Relaxed structures from a DFT study of interstitial O near the interface of monoclinic ZrO2(001) on amorphous SiO2

They can include metastable forms and reference structures, such as a clean host or a free molecule. Learned potentials proposed many of the starting structures, and made any amorphous part.

A periodic cell (O179Si39Zr50), relaxed in r2SCAN:
268
Lattice="11.5549 0 0 0.1303 11.6515 0 0 0 26.6745" pbc="T T T"
O 10.588 1.831 0.113
O 0.54 4.095 0.06
O 2.895 8.678 0.099
O 3.462 11.382 0.059
O 1.147 6.796 0.184
O 8.025 8.921 0.158
O 6.191 4.158 0.296
O 2.783 2.258 0.49
O 0.597 9.381 0.485
O 7.495 0.261 0.626
O 9.781 5.329 0.603
Zr 5.723 11.472 0.689
O 5.477 7.04 0.81
Zr 3.545 6.81 1.021
Zr 10.088 9.074 1.002
Zr 0.794 2.24 1.246
Zr 7.811 4.523 1.215
Zr 9.183 0.782 1.405
Zr 4.761 3.191 1.377
Zr 0.158 5.624 1.604
Zr 2.43 10.166 1.552
Zr 6.879 8.024 1.693
O 1.204 0.306 1.792
O 8.381 2.716 1.808
O 3.653 4.894 1.771
O 5.927 9.791 1.913
O 10.765 7.424 2.046
O 5.512 1.456 2.368
O 10.202 10.777 2.421
O 7.815 6.197 2.479
O 0.927 3.802 2.566
O 3.326 8.442 2.593
O 10.909 1.75 2.769
O 6.348 4.042 2.832
O 1.77 6.325 2.811
O 8.701 8.717 2.754
O 3.912 11.052 2.772
O 3.551 2.851 3.242
O 8.191 0.561 3.298
O 10.445 5.167 3.278
O 1.25 9.804 3.277
O 5.944 7.636 3.534
Zr 0.224 -0.001 3.689
Zr 7.209 2.321 3.711
Zr 2.662 4.638 3.736
Zr 9.593 7.026 3.752
Zr 4.893 9.427 3.776
Zr 4.014 1.054 4.04
Zr 8.748 10.388 4.114
Zr 10.955 3.38 4.182
Zr 6.386 5.723 4.191
Zr 1.802 8.002 4.154
O 1.964 0.764 4.446
O 8.939 3.052 4.539
O 4.377 5.413 4.507
O 6.728 10.104 4.494
O 11.344 7.593 4.616
O 5.909 1.329 5.056
O 1.32 3.66 5.138
O 10.634 10.638 5.077
O 8.291 5.976 5.152
O 3.68 8.313 5.193
O 11.26 1.474 5.382
O 6.673 3.806 5.419
O 2.101 6.118 5.447
O 9.051 8.449 5.415
O 4.43 10.809 5.378
O 3.625 2.077 5.929
O 1.383 9.072 5.94
O 10.586 4.424 6.003
O 8.356 11.411 5.955
O 6.014 6.641 6.095
Zr 1.616 1.742 6.338
Zr 6.347 11.048 6.341
Zr 8.556 4.085 6.399
Zr 3.972 6.402 6.427
Zr 10.954 8.687 6.395
Zr 9.989 0.418 6.746
Zr 5.363 2.765 6.746
Zr 0.788 5.1 6.823
Zr 7.771 7.402 6.824
Zr 3.144 9.729 6.782
O 6.791 9.196 7.144
O 2.194 11.545 7.104
O 9.073 2.263 7.191
O 4.419 4.567 7.189
O 11.44 6.915 7.293
O 6.259 1.063 7.699
O 10.971 10.368 7.692
O 1.665 3.386 7.764
O 8.648 5.702 7.824
O 4.04 8.026 7.814
O 0.122 1.289 8.011
O 7.087 3.647 8.044
O 4.841 10.6 7.984
O 2.484 5.959 8.092
O 9.448 8.254 8.083
O 2.012 9.365 8.544
O 8.886 0.084 8.562
O 4.299 2.441 8.585
O 11.237 4.743 8.682
O 6.722 7.093 8.741
Zr 7.987 1.892 8.966
Zr 3.356 4.24 9.038
Zr 5.727 8.885 9.006
Zr 1.118 11.205 8.953
Zr 10.331 6.575 9.133
Zr 4.744 0.604 9.339
Zr 0.171 2.92 9.432
Zr 9.467 9.921 9.399
Zr 7.162 5.254 9.487
Zr 2.525 7.621 9.502
O 2.742 0.228 9.755
O 7.468 9.616 9.776
O 5.147 4.922 9.921
O 9.729 2.435 9.955
O 0.55 7.161 9.99
O 6.642 0.853 10.311
O 11.348 10.218 10.267
O 2.042 3.199 10.377
O 9.029 5.457 10.491
O 4.454 7.804 10.453
O 0.481 0.999 10.624
O 7.414 3.322 10.6
O 5.201 10.314 10.582
O 2.867 5.641 10.697
O 9.787 8.002 10.782
O 4.359 1.639 11.141
O 2.131 8.958 11.158
O 9.043 11.064 11.196
O 11.348 3.909 11.332
Zr 2.338 1.228 11.625
O 6.754 6.17 11.572
Zr 9.297 3.65 11.677
Zr 4.75 5.975 11.7
Zr 7.13 10.547 11.681
Zr 0.131 8.352 11.777
Zr 10.699 0.001 11.911
Zr 6.183 2.225 11.856
Zr 3.881 9.564 11.969
Zr 1.575 4.643 12.108
Zr 8.506 7.078 12.377
O 7.589 8.815 12.408
O 3.075 11.259 12.452
O 5.041 3.881 12.561
O 1.498 6.967 12.622
O 11.075 9.938 12.782
O 9.703 1.677 12.921
O 7.267 0.698 12.964
O 2.58 2.932 12.959
O 7.666 3.11 13.134
O 4.03 7.814 13.093
O 0.715 0.667 13.228
O 9.463 4.965 13.171
O 10.595 7.122 13.224
O 5.519 10.625 13.16
O 3.319 5.48 13.346
Si 4.049 3.134 13.633
O 4.788 1.612 13.719
Si 8.295 1.738 13.741
O 0.499 4.86 13.733
Si 2.739 6.97 13.654
Si 10.684 5.649 14.007
Si 5.064 0.054 14.319
O 1.604 9.913 14.328
O 8.21 6.979 14.365
Si 0.869 11.398 14.544
O 4.023 3.669 15.115
O 2.284 7.481 15.13
O 10.918 11.165 15.145
O 3.981 11.091 15.158
O 8.217 1.712 15.368
O 6.169 0.25 15.47
O 9.094 9.246 15.475
O 10.493 5.458 15.608
Si 1.612 8.882 15.6
Si 8.343 7.813 15.717
O 1.577 0.405 15.784
O 11.622 8.77 16.046
Si 10.442 9.901 16.054
O 6.837 8.113 16.212
Si 6.909 1.39 16.325
Si 2.948 11.183 16.378
O 5.997 2.724 16.569
Si 4.619 3.596 16.6
O 2.474 9.662 16.745
O 9.137 7.077 16.961
O 4.824 5.127 17.061
Si 10.333 5.992 17.123
O 3.447 2.928 17.479
O 0.19 6.639 17.601
O 4.691 7.744 17.641
Si 6.192 8.39 17.646
O 10.213 10.421 17.553
O 3.428 0.281 17.66
O 7.235 0.757 17.774
O 6.34 9.959 17.971
Si 4.258 6.237 18.104
O 10.041 4.865 18.302
O 2.671 6.117 18.299
Si 3.036 1.676 18.397
O 1.459 1.674 18.718
O 7.007 7.575 18.795
Si 7.041 11.167 18.794
Si 1.198 6.478 18.851
Si 10.078 10.719 19.126
O 10.733 0.439 19.471
O 5.033 5.915 19.497
O 8.482 10.79 19.461
O 3.95 1.791 19.708
Si 10.757 4.486 19.747
O 1.281 7.857 19.67
O 0.603 5.309 19.803
Si 0.319 1.514 19.866
O 5.938 11.526 19.922
O 11.098 2.924 19.962
Si 6.376 6.688 19.968
O 10.799 9.538 19.978
O 7.421 5.642 20.546
Si 0.693 9.063 20.54
O 1.78 10.276 20.485
Si 4.784 0.844 20.709
O 9.827 4.895 21.019
O 5.876 7.832 21.053
O 1.104 1.048 21.235
O 5.777 1.813 21.528
O 3.626 0.066 21.576
Si 2.152 11.391 21.618
Si 8.379 5.046 21.702
O 5.309 4.348 22.038
O 0.54 8.61 22.094
O 7.772 3.59 22.166
O 5.72 7.168 22.319
Si 6.247 3.066 22.403
Si 5.098 5.734 22.84
O 8.362 6.099 22.95
O 1.694 10.743 23.06
O 3.566 5.808 23.251
Si 0.755 9.445 23.464
O 6.022 2.534 23.925
O 10.876 9.898 24.034
O 6.041 5.701 24.166
Si 7.414 6.547 24.211
O 10.17 0.684 24.408
O 1.658 4.713 24.42
O 7.188 8.124 24.443
O 11.313 2.969 24.482
O 3.534 1.4 24.627
O 1.365 8.502 24.632
O 8.361 10.416 24.557
Si 3.174 5.154 24.687
O 10.733 5.482 24.843
Si 9.877 10.831 24.872
Si 4.794 2.416 24.952
O 4.078 3.854 25.057
Si 0.29 4.354 25.134
Si 11.169 1.585 25.265
Si 7.357 9.438 25.386
O 8.182 6.001 25.555
O 1.116 1.019 25.689
O 3.43 6.198 25.837
O 6.021 10.235 25.789
Si 9.764 6.226 25.9
Si 2.746 1.054 26.01
O 10.193 7.748 26.076
Si 1.395 8.279 26.234
O 5.253 1.81 26.399
O 10.04 10.84 26.49

A periodic cell (O179Si39Zr50), relaxed in r2SCAN:
268
Lattice="11.5549 0 0 0.1303 11.6515 0 0 0 26.6745" pbc="T T T"
O 10.59 1.851 0.114
O 0.52 4.126 0.057
O 2.901 8.715 0.084
O 8.001 8.899 0.084
O 3.473 11.423 0.066
O 1.196 6.8 0.19
O 6.225 4.2 0.319
O 2.786 2.306 0.496
O 9.68 5.362 0.485
O 0.589 9.376 0.494
O 7.498 0.264 0.624
O 5.489 7.067 0.744
Zr 5.727 11.486 0.682
Zr 3.563 6.821 0.946
Zr 10.075 9.07 0.973
Zr 0.793 2.247 1.249
Zr 7.837 4.508 1.261
Zr 9.19 0.776 1.411
Zr 4.775 3.214 1.404
Zr 0.13 5.632 1.583
Zr 2.432 10.177 1.555
Zr 6.871 8.035 1.671
O 1.206 0.316 1.791
O 8.383 2.694 1.835
O 3.656 4.931 1.757
O 5.92 9.8 1.895
O 10.732 7.411 2.015
O 5.502 1.454 2.375
O 10.202 10.767 2.416
O 7.795 6.204 2.483
O 0.908 3.808 2.562
O 3.312 8.422 2.575
O 8.689 8.717 2.728
O 10.904 1.745 2.77
O 1.705 6.309 2.826
O 3.903 11.045 2.781
O 6.342 4.026 2.854
O 3.543 2.864 3.235
O 10.383 5.143 3.217
O 8.184 0.544 3.298
O 1.252 9.806 3.277
O 5.916 7.626 3.499
Zr 7.207 2.303 3.731
Zr 2.642 4.648 3.736
Zr 9.572 7.021 3.741
Zr 0.348 11.648 3.693
Zr 4.881 9.419 3.773
Zr 4.004 1.059 4.042
Zr 1.792 7.995 4.146
Zr 8.743 10.377 4.115
Zr 10.944 3.381 4.181
Zr 6.371 5.727 4.195
O 1.957 0.767 4.444
O 8.935 3.038 4.55
O 4.364 5.402 4.514
O 6.719 10.083 4.493
O 11.326 7.584 4.601
O 5.898 1.321 5.061
O 1.31 3.661 5.135
O 8.281 5.972 5.148
O 10.629 10.635 5.075
O 3.671 8.31 5.186
O 11.253 1.473 5.383
O 6.67 3.8 5.432
O 9.041 8.443 5.41
O 4.424 10.802 5.379
O 2.096 6.116 5.457
O 3.616 2.08 5.925
O 1.373 9.056 5.939
O 10.578 4.438 5.986
O 8.348 11.406 5.951
O 6.004 6.652 6.084
Zr 1.608 1.737 6.344
Zr 6.339 11.035 6.345
Zr 8.549 4.078 6.408
Zr 3.965 6.393 6.436
Zr 10.948 8.673 6.396
Zr 9.982 0.409 6.751
Zr 5.356 2.761 6.754
Zr 0.782 5.093 6.834
Zr 7.766 7.394 6.831
Zr 3.137 9.719 6.784
O 2.184 11.534 7.097
O 9.069 2.256 7.196
O 4.428 4.571 7.208
O 6.796 9.191 7.155
O 11.441 6.91 7.303
O 6.251 1.054 7.7
O 10.964 10.355 7.689
O 1.66 3.377 7.769
O 8.64 5.696 7.824
O 4.035 8.016 7.815
O 0.116 1.28 8.015
O 4.836 10.586 7.985
O 7.083 3.638 8.056
O 2.481 5.944 8.114
O 9.443 8.239 8.092
O 8.877 0.07 8.563
O 4.289 2.435 8.579
O 2.012 9.355 8.553
O 11.227 4.731 8.68
O 6.706 7.075 8.739
Zr 7.983 1.883 8.976
Zr 5.721 8.873 9.016
Zr 1.116 11.198 8.957
Zr 3.36 4.234 9.062
Zr 10.326 6.563 9.152
Zr 4.741 0.597 9.339
Zr 0.171 2.913 9.445
Zr 9.464 9.909 9.408
Zr 7.156 5.243 9.502
Zr 2.523 7.611 9.521
O 2.739 0.227 9.745
O 7.467 9.586 9.796
O 9.729 2.425 9.955
O 5.145 4.901 9.957
O 0.549 7.135 10.015
O 6.637 0.844 10.316
O 11.349 10.207 10.267
O 2.043 3.195 10.39
O 9.024 5.434 10.485
O 4.454 7.799 10.464
O 0.488 0.989 10.633
O 7.413 3.311 10.608
O 5.2 10.306 10.59
O 2.871 5.634 10.744
O 9.785 7.975 10.808
O 4.351 1.649 11.118
O 2.131 8.919 11.179
O 9.046 11.044 11.199
O 11.35 3.899 11.341
Zr 2.349 1.22 11.635
O 6.755 6.168 11.602
Zr 9.295 3.636 11.679
Zr 7.128 10.534 11.69
Zr 4.751 5.942 11.754
Zr 0.135 8.319 11.807
Zr 6.171 2.214 11.868
Zr 10.84 11.63 11.911
Zr 3.892 9.531 11.979
Zr 1.591 4.612 12.147
Zr 8.494 7.075 12.436
O 3.062 11.226 12.423
O 7.6 8.816 12.451
O 5.043 3.874 12.612
O 1.495 6.967 12.711
O 11.078 9.914 12.787
O 9.71 1.659 12.896
O 7.273 0.672 12.955
O 2.602 2.91 12.984
O 7.675 3.083 13.135
O 4.045 7.774 13.109
O 0.698 0.65 13.246
O 9.438 4.963 13.174
O 5.514 10.589 13.18
O 10.578 7.108 13.265
O 3.309 5.452 13.416
O 4.818 1.572 13.651
Si 8.309 1.707 13.728
Si 4.066 3.101 13.704
O 0.476 4.824 13.743
Si 2.755 6.954 13.72
Si 10.669 5.62 14.015
Si 5.075 0.05 14.32
O 8.182 6.976 14.44
O 1.597 9.926 14.361
Si 0.839 11.396 14.574
O 3.948 11.153 15.139
O 4.057 3.457 15.217
O 2.346 7.525 15.197
O 10.888 11.12 15.165
O 8.262 1.654 15.348
O 6.172 0.247 15.476
O 10.476 5.409 15.612
Si 1.644 8.924 15.648
O 9.082 9.175 15.613
O 1.528 0.432 15.811
Si 8.346 7.729 15.835
O 0.103 8.771 16.111
Si 10.445 9.87 16.113
Si 6.928 1.411 16.3
Si 2.949 11.274 16.387
O 6.081 2.774 16.467
O 4.389 5.435 16.489
O 6.863 7.91 16.458
Si 4.749 3.778 16.705
O 2.499 9.742 16.777
Si 10.364 5.902 17.139
O 9.159 6.98 17.06
O 3.482 0.422 17.611
O 3.542 3.113 17.607
O 0.221 6.57 17.585
O 10.238 10.414 17.607
O 7.238 0.786 17.764
Si 4.114 6.345 17.752
O 4.651 7.864 17.76
Si 6.212 8.372 17.838
O 6.515 9.928 18.006
O 5.829 4.306 18.117
O 10.117 4.76 18.303
Si 3.143 1.801 18.421
O 2.681 6.224 18.411
O 1.564 1.761 18.759
Si 7.105 11.213 18.803
O 5.175 5.473 18.86
Si 1.167 6.502 18.883
O 6.763 7.589 19.169
Si 10.126 10.785 19.162
O 10.852 0.47 19.441
O 8.542 10.925 19.514
O 1.179 7.895 19.661
O 4.034 1.795 19.762
Si 10.816 4.445 19.763
O 0.628 5.319 19.841
Si 0.43 1.528 19.888
Si 6.241 6.286 19.938
O 5.946 11.473 19.898
O 11.182 2.912 20.047
O 10.785 9.617 20.074
O 7.422 5.307 20.318
O 1.817 10.259 20.516
Si 0.678 9.096 20.58
Si 4.848 0.806 20.731
O 9.854 4.86 21.001
O 5.288 6.62 21.201
O 1.189 1.039 21.259
O 3.69 0.024 21.598
O 5.916 1.671 21.581
Si 8.38 4.991 21.597
Si 2.213 11.373 21.643
O 5.247 4.129 22.027
O 0.55 8.613 22.123
O 7.793 3.605 22.251
Si 6.299 2.966 22.441
Si 5.013 5.66 22.497
O 8.319 6.265 22.621
O 3.549 5.798 23.108
O 1.738 10.736 23.085
Si 0.77 9.458 23.483
O 6.025 5.99 23.712
Si 7.447 6.696 23.943
O 6.096 2.469 23.973
O 10.894 9.931 24.043
O 7.195 8.257 24.255
O 10.197 0.719 24.406
O 1.728 4.695 24.437
O 11.334 3.004 24.479
O 8.373 10.493 24.547
O 3.547 1.465 24.642
Si 3.243 5.196 24.598
O 1.364 8.498 24.641
O 10.803 5.532 24.793
Si 9.894 10.872 24.871
Si 4.832 2.45 24.963
O 4.198 3.93 24.973
Si 0.333 4.387 25.121
O 8.217 6.076 25.231
Si 11.185 1.625 25.267
Si 7.355 9.487 25.326
O 1.129 1.059 25.7
O 3.486 6.269 25.728
Si 9.742 6.255 25.779
O 6.02 10.274 25.752
Si 2.761 1.1 26.021
O 10.201 7.763 26.039
Si 1.401 8.289 26.24
O 5.255 1.859 26.427
O 10.045 10.856 26.49

A periodic cell (O179Si39Zr50, charge +1, net moment 1 μB), relaxed in r2SCAN:
268
Lattice="11.5549 0 0 0.1303 11.6515 0 0 0 26.6745" pbc="T T T"
O 10.619 1.878 0.104
O 0.588 4.137 0.051
O 2.935 8.728 0.115
O 8.047 8.933 0.11
O 3.504 11.428 0.074
O 1.226 6.815 0.223
O 6.219 4.202 0.306
O 2.821 2.302 0.514
O 0.624 9.394 0.516
O 7.528 0.287 0.624
O 9.768 5.349 0.559
Zr 5.76 11.497 0.653
O 5.52 7.053 0.799
Zr 3.585 6.83 0.983
Zr 10.112 9.089 0.986
Zr 0.823 2.262 1.239
Zr 7.84 4.537 1.227
Zr 9.222 0.801 1.401
Zr 4.785 3.222 1.391
Zr 0.17 5.64 1.592
Zr 2.459 10.196 1.565
Zr 6.902 8.063 1.669
O 1.226 0.326 1.802
O 8.397 2.725 1.819
O 3.659 4.927 1.768
O 5.928 9.816 1.892
O 10.773 7.434 2.042
O 5.529 1.474 2.378
O 10.231 10.792 2.433
O 7.833 6.222 2.478
O 0.937 3.821 2.564
O 3.339 8.445 2.6
O 8.718 8.741 2.736
O 10.925 1.767 2.765
O 6.367 4.059 2.837
O 1.746 6.334 2.841
O 3.92 11.063 2.8
O 8.215 0.57 3.299
O 3.575 2.877 3.259
O 10.437 5.171 3.259
O 1.282 9.825 3.312
O 5.968 7.658 3.524
Zr 0.234 0.011 3.689
Zr 7.22 2.322 3.701
Zr 2.665 4.659 3.732
Zr 9.599 7.037 3.735
Zr 4.902 9.431 3.772
Zr 4.026 1.07 4.039
Zr 8.767 10.399 4.108
Zr 10.963 3.392 4.169
Zr 6.398 5.745 4.175
Zr 1.811 8.008 4.156
O 1.975 0.792 4.446
O 8.95 3.058 4.544
O 4.386 5.444 4.494
O 6.739 10.126 4.484
O 11.347 7.609 4.621
O 5.921 1.333 5.062
O 1.324 3.664 5.137
O 10.652 10.636 5.095
O 8.301 5.982 5.153
O 3.69 8.321 5.197
O 11.264 1.477 5.384
O 6.68 3.812 5.415
O 9.048 8.455 5.408
O 4.435 10.805 5.394
O 2.109 6.116 5.456
O 3.637 2.061 5.952
O 10.591 4.439 5.999
O 1.4 9.03 6.005
O 8.37 11.413 5.963
O 6.025 6.645 6.095
Zr 1.625 1.742 6.329
Zr 6.36 11.052 6.33
Zr 8.562 4.092 6.384
Zr 3.986 6.408 6.409
Zr 10.954 8.688 6.393
Zr 10 0.421 6.745
Zr 5.384 2.77 6.731
Zr 0.789 5.099 6.812
Zr 7.781 7.409 6.814
Zr 3.16 9.735 6.787
O 6.783 9.193 7.136
O 2.155 11.517 7.09
O 9.086 2.271 7.194
O 4.409 4.562 7.168
O 11.441 6.913 7.306
O 6.273 1.063 7.7
O 10.989 10.368 7.72
O 1.67 3.39 7.758
O 8.651 5.708 7.833
O 4.04 8.02 7.814
O 0.121 1.301 8.023
O 7.093 3.653 8.036
O 4.846 10.603 7.987
O 2.484 5.957 8.095
O 9.452 8.265 8.078
O 8.911 0.097 8.575
O 4.337 2.457 8.592
O 11.239 4.739 8.695
O 6.728 7.103 8.749
O 2.076 9.388 8.671
Zr 8.005 1.902 8.958
Zr 3.361 4.223 9.008
Zr 5.732 8.884 8.992
Zr 1.105 11.215 8.953
Zr 10.328 6.577 9.131
Zr 4.762 0.608 9.312
Zr 0.164 2.918 9.425
Zr 9.481 9.925 9.403
Zr 7.172 5.254 9.473
Zr 2.51 7.566 9.475
O 2.737 0.303 9.68
O 7.473 9.652 9.755
O 5.137 4.946 9.895
O 9.733 2.451 9.974
O 0.53 7.152 10.014
O 6.654 0.862 10.31
O 11.381 10.191 10.314
O 2.049 3.179 10.357
O 9.036 5.459 10.516
O 4.425 7.825 10.46
O 7.414 3.341 10.591
O 5.211 10.318 10.583
O 0.483 0.992 10.659
O 2.841 5.629 10.703
O 9.739 8.02 10.774
O 4.361 1.603 11.137
O 9.06 11.064 11.203
O 2.102 8.791 11.305
O 11.367 3.886 11.369
Zr 2.361 1.192 11.579
O 6.747 6.161 11.553
Zr 9.301 3.674 11.691
Zr 4.755 5.959 11.687
Zr 7.148 10.581 11.654
Zr 6.19 2.238 11.836
Zr 11.571 8.386 11.799
Zr 10.71 0.018 11.964
Zr 3.993 9.523 12.002
Zr 1.606 4.582 12.061
O 2.945 11.115 12.287
Zr 8.432 7.089 12.406
O 7.535 8.833 12.393
O 5.012 3.895 12.538
O 1.554 7.178 12.68
O 10.998 9.931 12.828
O 9.696 1.678 12.928
O 2.563 2.883 12.921
O 7.259 0.697 12.959
O 7.661 3.115 13.121
O 4.15 7.745 13.092
O 9.525 4.918 13.242
O 10.515 7.154 13.249
O 5.466 10.638 13.172
O 3.285 5.464 13.312
O 0.629 0.546 13.38
O 4.86 1.651 13.645
Si 4.03 3.115 13.599
Si 8.285 1.742 13.738
O 0.598 5.09 13.692
Si 2.838 6.973 13.699
Si 10.705 5.698 14.045
Si 5.061 0.117 14.308
O 7.941 6.909 14.33
O 1.61 9.812 14.41
Si 0.761 11.226 14.67
O 3.829 11.399 15.034
O 3.872 3.533 15.103
O 2.497 7.462 15.186
O 10.848 10.816 15.278
O 8.207 1.697 15.356
O 6.141 0.245 15.484
O 10.582 5.538 15.658
O 9.362 8.602 15.713
Si 1.831 8.846 15.717
Si 8.177 7.487 15.806
O 1.4 0.26 15.951
Si 6.89 1.413 16.315
O 0.367 8.653 16.348
Si 10.549 9.539 16.253
O 6.852 8.146 16.419
Si 2.96 11.278 16.385
O 6 2.773 16.453
Si 4.62 3.637 16.521
O 4.816 5.23 16.721
O 2.788 9.691 16.724
O 8.528 6.326 16.912
Si 9.997 5.724 17.177
O 3.508 0.426 17.597
O 3.57 3.069 17.593
O 1.868 6.347 17.633
O 4.704 7.757 17.705
O 10.151 10.1 17.695
O 7.197 0.838 17.787
Si 6.18 8.459 17.846
O 10.893 6.837 17.95
Si 4.424 6.183 17.971
O 6.353 10.047 17.995
O 9.999 4.46 18.228
Si 3.123 1.772 18.433
O 2.921 5.909 18.571
O 1.544 1.733 18.719
Si 0.698 6.579 18.786
Si 7.055 11.247 18.825
O 5.312 5.643 19.195
O 6.794 7.811 19.219
Si 10.085 10.686 19.187
O 10.863 0.367 19.29
O 8.502 10.92 19.494
Si 10.735 4.304 19.712
O 0.499 5.243 19.666
O 1.069 7.837 19.688
Si 0.397 1.432 19.827
O 3.991 1.805 19.775
O 11.131 2.791 20.039
O 5.958 11.544 19.965
Si 6.321 6.525 20.089
O 10.737 9.623 20.222
O 7.58 5.605 20.422
O 1.822 10.163 20.537
Si 0.64 9.044 20.639
Si 4.811 0.843 20.772
O 9.879 4.773 21.005
O 1.142 0.942 21.2
O 5.528 6.883 21.471
O 3.66 0.018 21.6
O 5.816 1.765 21.622
Si 2.196 11.314 21.632
Si 8.442 5.031 21.655
O 5.278 4.277 22.028
O 7.782 3.63 22.199
O 0.554 8.556 22.18
Si 6.273 3.065 22.437
Si 5.109 5.788 22.596
O 8.458 6.183 22.821
O 1.734 10.713 23.091
O 3.628 5.917 23.174
Si 0.784 9.433 23.514
O 6.097 5.929 23.877
O 6.099 2.57 23.978
Si 7.512 6.647 24.072
O 10.918 9.915 24.09
O 7.278 8.226 24.311
O 10.243 0.725 24.406
O 1.739 4.796 24.412
O 11.41 3.012 24.47
O 3.57 1.476 24.643
Si 3.265 5.251 24.615
O 8.405 10.512 24.563
O 1.4 8.492 24.673
O 10.798 5.518 24.828
Si 9.928 10.887 24.886
Si 4.838 2.487 24.962
O 4.157 3.945 25.009
Si 0.375 4.407 25.116
Si 11.228 1.64 25.261
Si 7.405 9.489 25.337
O 8.223 6.066 25.424
O 1.162 1.066 25.723
O 3.511 6.288 25.781
O 6.058 10.265 25.755
Si 9.789 6.246 25.853
Si 2.797 1.105 26.024
O 10.241 7.759 26.084
Si 1.437 8.3 26.267
O 5.274 1.865 26.417
O 10.075 10.883 26.509
